Simulation summary

formula & space group & system & functional & remark & result & experimental value \\
\hline
hexagonal CaIn$_{3}$ & No. 194 & point defect Va$_\text{Ca}$ (q = 0), 24 atoms per supercell & DFT (LDA) & - & near-Fermi-level density of states (DOS, window half-width ≈ 0.4 eV) 0.551 states/eV per atom & - \\
rhombohedral Ga$_{2}$SnI$_{6}$ & No. 146 & - & r2SCAN+D3(BJ) & - & calculated direct band gap 2.256 eV & - \\
TaPd & P4/nmm & Mn substituting for Ta, 1 in 16 & DFT-PBEsol & - & near-Fermi-level density of states (DOS, window half-width ≈ 0.4 eV) 0.558 states/eV per atom; near-E$_{F}$ spin polarization 9.09 %; total magnetic moment per cell 4.361 Bohr magnetons; largest single-site spin moment (m$_{max}$) 3.601 Bohr magnetons & - \\
Ba2Cu2O3 & C2/m & (100) surface, 19.4 Å film & rVV10 & - & valence band maximum below the vacuum level 3.52 eV & - \\
Mg2ZrPt9 & P4/mmm & neutral Mg vacancy, 24-atom cell & DFT-PBEsol & - & near-Fermi-level density of states (DOS, window half-width ≈ 0.4 eV) 0.772 states/eV per atom & - \\
tetragonal Co$_{2}$ZrGe$_{2}$(100) & No. 139 & 5.7 Å slab & DFT-PBEsol & - & near-Fermi-level density of states (DOS, window half-width ≈ 0.2 eV) 1.038 states/eV per atom & - \\
rhombohedral ordered In$_{0.2}$Ga$_{0.8}$P$_{0.8}$As$_{0.2}$ & No. 160 & point defect P$_\text{Ga}$ (q = 0) (site 4 of 4), 30 atoms per supercell & AM05 & - & calculated energy of the lowest unoccupied state relative to the highest occupied state 0.103 eV & - \\
trigonal CoAg$_{2}$Cu$_{3}$ & No. 164 & - & DFT-PBEsol & without LO-TO splitting & highest Γ-point phonon frequency 267 cm^-1 & - \\
CsClF2 & R-3m & neutral F vacancy, 32-atom cell, from the pure elements & r2SCAN+D4 & - & energy of formation 2.20 eV & - \\
Ir2Ga & P2/m & Rh substituting for Ir (next to 6 Ga and 7 Ir), 1 in 16 & vdW-DF2 & - & near-Fermi-level density of states (DOS, window half-width ≈ 0.4 eV) 0.578 states/eV per atom & - \\
triclinic CsSnSe$_{3}$(100) & No. 2 & 11.8 Å slab & DFT-PBEsol & - & valence band maximum below the vacuum level 5.17 eV & - \\
triclinic Ga$_{2}$NP & No. 1 & - & DFT-HSE06 & - & a-axis lattice constant 3.519 angstrom; cell parameter along the b axis 6.062 angstrom; c 6.119 angstrom; density 4.988 g cm⁻³; average nearest-neighbor distance 2.060 angstrom; average distance from Ga to the nearest atom 1.992 angstrom & - \\
tetragonal HfSn$_{2}$SiO$_{8}$ & No. 119 & point defect Va$_\text{Si}$ (q = 0), relative to the pure elements, supercell of 48 atoms & DFT-PBEsol & - & energy of formation 13.64 eV & - \\
orthorhombic CaTl$_{2}$O$_{4}$ & No. 63 & point defect Ba$_\text{Ca}$, substituted fraction x = 1/6 & DFT-PBEsol & - & substitution energy E$_{sub}$ 0.79 eV & - \\
ScURe4 & P63mc & - & DFT (LDA) & - & near-Fermi-level density of states (DOS, window half-width ≈ 0.4 eV) 1.679 states/eV per atom; near-E$_{F}$ spin polarization 16.89 %; largest single-site spin moment (m$_{max}$) 0.788 Bohr magnetons & - \\
rhombohedral Ca$_{3}$Gd$_{4}$O$_{9}$ & No. 146 & point defect Lu$_\text{Ca}$ (site 2 of 3), substituted fraction x = 1/6 & MVS & doubtful & total magnetic moment per cell 55.25 Bohr magnetons; largest single-site spin moment (m$_{max}$) 6.742 Bohr magnetons & - \\
orthorhombic ScVSb & No. 62 & - & PBEsol+DMFT & - & long-time d-shell moment in the paramagnet (maximum over sites) 0.502 Bohr magnetons; largest instantaneous d-shell magnetic moment 2.022 Bohr magnetons; quasiparticle mass renormalisation 1.368 & - \\
Ca2Mg3Ir & P63/mmc & (10-10) surface, 15.3 Å film & mBEEF & - & calculated energy gap 0.00 eV & - \\
cubic Cs$_{2}$RbFeF$_{6}$ & No. 225 & point defect Co$_\text{Fe}$, substituted fraction x = 1/4 & DFT-PBEsol & - & substitution energy E$_{sub}$ 1.80 eV & - \\
CuAsSe2 & Pna21 & (100) surface, 7.6 Å film & DFT (LDA) & - & valence band maximum below the vacuum level 5.20 eV & - \\
hexagonal Hf$_{3}$Zr$_{3}$GeSi$_{2}$ & No. 189 & - & WC & - & calculated energy gap 0.00 eV & - \\
orthorhombic Mg$_{5}$AuZn$_{2}$ & No. 69 & - & DFT-r2SCAN & - & a-axis lattice constant 9.883 angstrom; cell parameter along the b axis 9.883 angstrom; c 12.45 angstrom & - \\
Sr5Ge2Si & I4/mcm & neutral N interstitial, 32-atom cell & DFT-PBEsol & - & near-Fermi-level density of states (DOS, window half-width ≈ 0.4 eV) 0.620 states/eV per atom & - \\
monoclinic Tl$_{2}$HgBr$_{4}$(110) & No. 12 & 8.4 Å slab & DFT-HSE06 & - & average nearest-neighbor distance 2.787 angstrom; z$_{max}$ − z$_{min}$ of the slab's atomic positions 6.979 angstrom; shortest nearest-neighbor distance 2.561 angstrom & - \\
tetragonal Rb$_{2}$PdH$_{4}$(100) & No. 139 & 9.0 Å slab & SOGGA & - & electron affinity χ 1.97 eV & - \\
monoclinic Ta$_{4}$TiVO$_{12}$ & No. 8 & - & DFT-HSE06 & - & largest single-site spin moment (m$_{max}$) 2.517 Bohr magnetons & - \\
triclinic TiCoNi$_{4}$Al$_{4}$ & No. 1 & point defect Va$_\text{Ni}$ (q = 0) (next to 6 Al and 2 Ti), 30 atoms per supercell & DFT-PBEsol & - & near-Fermi-level density of states (DOS, window half-width ≈ 0.4 eV) 0.572 states/eV per atom & - \\
hexagonal Ni$_{3}$Pt & No. 194 & - & DFT (LDA) & - & total magnetic moment per atom 0.58 μB per atom & Ni0.75Pt0.25 (alloy): saturation moment per atom = 0.44 μB \\
tetragonal Mg$_{3}$Si$_{2}$(100) & No. 96 & 5.2 Å slab & DFT-HSE06 & - & near-Fermi-level density of states (DOS, window half-width ≈ 0.2 eV) 0.151 states/eV per atom & - \\
B2 PdAl & No. 221 & point defect Sn$_\text{Pd}$, 12.5% Sn substitution & SCAN & - & near-Fermi-level density of states (DOS, window half-width ≈ 0.4 eV) 0.223 states/eV per atom & - \\
cubic Fr$_{2}$ScAgCl$_{6}$ & No. 225 & - & TPSS & doubtful & electron effective mass 1.09 mₑ & - \\
VMnGa & I4mm & neutral V-on-Ga antisite, 27-atom cell, from the pure elements & r2SCAN+SOC & - & energy of formation -0.42 eV & - \\